Q: What does SCAN give for VWC2 (Pmm2) (under biaxial strain of -4.5% in the (001) plane, other dimensions fixed)?
A: The DOS near E_F (about ±0.2 eV) is 0.592 states/eV per atom and the avg. Fermi velocity v_F is 3.466 10⁵ m/s.

Task: estimate the DFT-r2SCAN result for Ag3Au3Sn2 (R-3m).
Answer: DOS near E_F (about ±0.2 eV) 0.238 states/eV per atom

Task: estimate the DFT-PBE result for ZnSiSb2 (P4/mmm) (remark: doubtful).
Answer: DOS near E_F (about ±0.2 eV) 0.484 states/eV per atom

Q: What does SCAN give for CdTaO3 (Pm-3m) (in the unit cell of HgTaO3)?
A: The DOS near E_F (about ±0.2 eV) is 0.383 states/eV per atom.

Q: What does DFT-PBE give for a 2D form of NiOCl (in the unit cell of CrOCl)?
A: The DOS near E_F (about ±0.2 eV) is 0.692 states/eV per atom, the spin polarization ratio near the Fermi energy is 41.59 % and the maximum atom-resolved spin moment is 0.510 Bohr magnetons.

Q: What does DFT (LDA) give for Cu2S (cuprous sulfide) (I4_1/amd) (+0.75% (001) biaxial strain)?
A: The DOS near E_F (about ±0.2 eV) is 0.052 states/eV per atom.

Q: What does DFT-PBE give for CsCl-type ruthenium monosilicide (+2% (001) biaxial strain)?
A: The DOS near E_F (about ±0.2 eV) is 0.138 states/eV per atom, the total energy per atom referenced to zero strain is 16.64 meV per atom and the average in-plane stress (σ_xx + σ_yy)/2 (tensile > 0) is 10.43 GPa.

Q: What does DFT-PBEsol give for ordered NiSi0.75Ge0.25 (Pm)?
A: The DOS near E_F (about ±0.2 eV) is 0.299 states/eV per atom.

Q: What does DFT-PBE give for CaPbRu2O6 (I-42m)?
A: The DOS near E_F (about ±0.2 eV) is 0.572 states/eV per atom, the spin polarization ratio near the Fermi energy is -38.74 % and the maximum atom-resolved spin moment is 1.186 Bohr magnetons.

Task: estimate the DFT-PBE result for TaRu2 (Fd-3m).
Answer: DOS near E_F (about ±0.2 eV) 1.240 states/eV per atom

Task: estimate the DFT-PBEsol result for WNbC2 (Pmm2).
Answer: DOS near E_F (about ±0.2 eV) 0.607 states/eV per atom and avg. Fermi velocity v_F 3.713 10⁵ m/s

Task: estimate the DFT-PBEsol result for Cs2AgBiSb2 (P-4m2).
Answer: DOS near E_F (about ±0.2 eV) 0.197 states/eV per atom

Q: What does r2SCAN+rVV10 give for Fe2CoNiB2 (Fmm2)?
A: The DOS near E_F (about ±0.2 eV) is 0.560 states/eV per atom, the spin polarization ratio near the Fermi energy is -56.93 % and the maximum atom-resolved spin moment is 2.411 Bohr magnetons.

Q: What does DFT (LDA) give for RuPdNi2Ge4 (Pm) (under biaxial strain of +2.25% in the (100) plane, other dimensions fixed)?
A: The DOS near E_F (about ±0.2 eV) is 0.432 states/eV per atom.

Task: estimate the DFT (LDA) result for Al (aluminium) (I-43d).
Answer: DOS near E_F (about ±0.2 eV) 0.414 states/eV per atom

Task: estimate the DFT (LDA) result for a sheet of PdTaNbSe6 (+1.2% biaxial strain in its plane).
Answer: DOS near E_F (about ±0.2 eV) 0.192 states/eV per atom, total energy per atom referenced to zero strain 2.704 meV per atom and average in-plane stress (tensile positive) 1.103 N/m